Computed values

- BaSr3SSe3 in Pmmm, #47: WC (remark: doubtful: it includes the strain energy of another functional's geometry) mixing enthalpy with respect to Pmmm Ba4SSe3 and Pmmm Sr4SSe3 14.70 meV per atom
- Ba2Sr2SSe3 in Pmmm, #47: PBEsol+SOC (remark: doubtful: it includes the strain energy of another functional's geometry) mixing enthalpy with respect to Pmmm Ba4SSe3 and Pmmm Sr4SSe3 22.06 meV per atom